Calculated properties

Task: estimate the r2SCAN+rVV10 result for a substitutional P impurity at the O site (site 2 of 2) in trirutile Ta2VO6 (site fraction 1/24) (remark: not the ground state).
Answer: total magnetization of the cell 11 Bohr magnetons and maximum site-projected spin moment 2.160 Bohr magnetons

Task: estimate the r2SCAN+rVV10 result for a substitutional Ni impurity at the Au site in Cs5AuAs2 (R-3m, No. 166) (site fraction 1/4).
Answer: total magnetization of the cell 1 Bohr magnetons and maximum site-projected spin moment 0.752 Bohr magnetons

Task: estimate the r2SCAN+D3(BJ) result for a substitutional Ga impurity at the Ni site in CdI2-type nickel(IV) oxide (site fraction 1/9).
Answer: total magnetization of the cell 1 Bohr magnetons and maximum site-projected spin moment 0.151 Bohr magnetons

Task: estimate the r2SCAN+D4 result for a substitutional In impurity at the Sr site (9-fold site) in Sr2BN2F (Pnma, No. 62) (site fraction 1/16).
Answer: total magnetization of the cell 1 Bohr magnetons and maximum site-projected spin moment 0.153 Bohr magnetons